Simulation summary

Crystal  Symmetry  System  Theory  Theoretical largest energy gap near the Fermi level [eV]  Theoretical HOMO-LUMO gap [eV]
Zn7SSe6  No. 44  neutral Zn vacancy (VZn) (site 4 of 4), supercell of 28 atoms  EV93  1.844  0.000